[ωB97X-D3(BJ)] gaseous Mo(CO)4(PMe3)⁺, doublet, cation of: tetracarbonyl(trimethylphosphine)molybdenum: ∠(C–Mo–P)_max = 175 °